Calculated properties

At the HSE06 + spin-orbit coupling level, electrons in the conduction band of WScN3 (R3c, no. 161) shows a Seebeck coefficient at 900 K and a carrier concentration of 1e+18 cm⁻³ of -701 uV/K, a Seebeck coefficient at 900 K and a carrier concentration of 1e+19 cm⁻³ of -503 uV/K, a Seebeck coefficient at 900 K and a carrier concentration of 1e+20 cm⁻³ of -309 uV/K and a Seebeck coefficient at 900 K and a carrier concentration of 1e+21 cm⁻³ of -147 uV/K.
At the r2SCAN + spin-orbit coupling level, holes in BaPd(IO3)4 (P1) (remark: The holes are so heavy that they may hop rather than move in bands, which the calculation assumes) shows a Seebeck coefficient at 900 K and a carrier concentration of 1e+18 cm⁻³ of 811 uV/K, a Seebeck coefficient at 900 K and a carrier concentration of 1e+19 cm⁻³ of 612 uV/K, a Seebeck coefficient at 900 K and a carrier concentration of 1e+20 cm⁻³ of 414 uV/K and a Seebeck coefficient at 900 K and a carrier concentration of 1e+21 cm⁻³ of 210 uV/K.
According to r2SCAN + spin-orbit coupling, holes in MgZn7O8 (Cm) has a Seebeck coefficient at 900 K and a carrier concentration of 1e+18 cm⁻³ of 809 uV/K, a Seebeck coefficient at 900 K and a carrier concentration of 1e+19 cm⁻³ of 611 uV/K, a Seebeck coefficient at 900 K and a carrier concentration of 1e+20 cm⁻³ of 414 uV/K and a Seebeck coefficient at 900 K and a carrier concentration of 1e+21 cm⁻³ of 223 uV/K.
According to r2SCAN + spin-orbit coupling, electrons in the conduction band of Bi2Ba2O7 (Imma, no. 74) (remark: The undoped crystal's own electrons and holes change the coefficient by 10 μV/K or more up to 10¹⁸ per cm³ at 600 K and up to 10¹⁹ at 900 K, and the second set's often at heavier doping and lower temperature too. Those values hang on the gap, and on giving electrons and holes the same relaxation time. r2SCAN usually makes a gap too narrow. HSE06 gives these bands a gap of 1.47 eV) has a Seebeck coefficient at 900 K and a carrier concentration of 1e+18 cm⁻³ of -304 uV/K, a Seebeck coefficient at 900 K and a carrier concentration of 1e+19 cm⁻³ of -289 uV/K and a Seebeck coefficient at 900 K and a carrier concentration of 1e+20 cm⁻³ of -134 uV/K.
According to r2SCAN + spin-orbit coupling, electrons in the conduction band of cubic sodium antimonide (remark: The undoped crystal's own electrons and holes change the coefficient by 10 μV/K or more up to 10¹⁸ per cm³ at 900 K, and the second set's often at heavier doping and lower temperature too. Those values hang on the gap, and on giving electrons and holes the same relaxation time. r2SCAN usually makes a gap too narrow. HSE06 gives these bands a gap of 0.96 eV) has a Seebeck coefficient at 900 K and a carrier concentration of 1e+18 cm⁻³ of -567 uV/K, a Seebeck coefficient at 900 K and a carrier concentration of 1e+19 cm⁻³ of -386 uV/K, a Seebeck coefficient at 900 K and a carrier concentration of 1e+20 cm⁻³ of -199 uV/K and a Seebeck coefficient at 900 K and a carrier concentration of 1e+21 cm⁻³ of -71 uV/K.
At the r2SCAN + spin-orbit coupling level, holes in Bi2GeS4 (R-3m) (remark: The undoped crystal's own electrons and holes change the coefficient by 10 μV/K or more up to 10¹⁸ per cm³ at 600 K and up to 10¹⁹ at 900 K, and the second set's often at heavier doping and lower temperature too. Those values hang on the gap, and on giving electrons and holes the same relaxation time. r2SCAN usually makes a gap too narrow. HSE06 gives these bands a gap of 0.73 eV) shows a Seebeck coefficient at 900 K and a carrier concentration of 1e+18 cm⁻³ of 37 uV/K, a Seebeck coefficient at 900 K and a carrier concentration of 1e+19 cm⁻³ of 267 uV/K, a Seebeck coefficient at 900 K and a carrier concentration of 1e+20 cm⁻³ of 355 uV/K and a Seebeck coefficient at 900 K and a carrier concentration of 1e+21 cm⁻³ of 173 uV/K.
According to r2SCAN + spin-orbit coupling, electrons in the conduction band of In2Ba3O5Se (P4/mmm, no. 123) (remark: The undoped crystal's own electrons and holes change the coefficient by 10 μV/K or more up to 10¹⁸ per cm³ at 900 K, and the second set's often at heavier doping and lower temperature too. Those values hang on the gap, and on giving electrons and holes the same relaxation time. r2SCAN usually makes a gap too narrow. HSE06 gives these bands a gap of 1.31 eV) has a Seebeck coefficient at 900 K and a carrier concentration of 1e+18 cm⁻³ of -414 uV/K, a Seebeck coefficient at 900 K and a carrier concentration of 1e+19 cm⁻³ of -255 uV/K and a Seebeck coefficient at 900 K and a carrier concentration of 1e+20 cm⁻³ of -98 uV/K.
According to r2SCAN + spin-orbit coupling, electrons in the conduction band of ScLa2SbO7 (Imma, no. 74) has a Seebeck coefficient at 900 K and a carrier concentration of 1e+18 cm⁻³ of -578 uV/K, a Seebeck coefficient at 900 K and a carrier concentration of 1e+19 cm⁻³ of -380 uV/K, a Seebeck coefficient at 900 K and a carrier concentration of 1e+20 cm⁻³ of -193 uV/K and a Seebeck coefficient at 900 K and a carrier concentration of 1e+21 cm⁻³ of -55 uV/K.